Calculated properties

Q: What does hybrid DFT (HSE06) give for a random mixed crystal of (Y0.65Sc0.35)2Si2O7 (C2/m) (remark: The cell didn't keep the structure that is given, since the atoms of one kind of site moved 0.11 Å together, so its values are those of a distorted form)?
A: The computed bandgap energy is 6.5 eV.

Q: What does DFT (r2SCAN) give for the CuPt2Zn(1 1 2) surface (I4/mmm) (CuPt2Zn-terminated, with CuPt2Zn beneath)?
A: The surface energy γ is 1.6 J/m2.

Task: estimate the DFT (r2SCAN) result for a V_Ge× center in Al4GeS4 (Pa-3) (in the germanium-rich limit).
Answer: unrelaxed defect formation energy 4.93 eV

Task: estimate the hybrid DFT (HSE06) result for a Si_Al center in 3R-copper aluminum dioxide.
Answer: (+/0) charge transition level above the VBM 3.36 eV and (+/0) charge transition level below the CBM 0.12 eV

Q: What does r²SCAN with HSE06 band edges give for vanadium at the Li position in BeLiP (P4/nmm)?
A: The (+/0) charge transition level above the VBM is 1.14 eV and the (+/0) charge transition level below the CBM is 0.63 eV.

Task: estimate the DFT (r2SCAN) result for the (001) surface of ZrNb2C2 (Immm) (ending in Zr over C).
Answer: work function Φ 3.0 eV

Task: estimate the r²SCAN with HSE06 band edges result for a Sn_i center in half-Heusler AuScSn (F-43m) (under the most favorable growth conditions for the defect) (remark: further charges may be stable).
Answer: energy of formation for net charge +2 with the electron chemical potential at the VBM 3.24 eV and energy of formation for net charge +1 with the electron chemical potential at the VBM 3.37 eV

Task: estimate the DFT (r2SCAN) result for the Ag8In(1 0 0) surface (I4/mmm) (terminated by 3 Ag, with 3 Ag beneath).
Answer: work function Φ 4.1 eV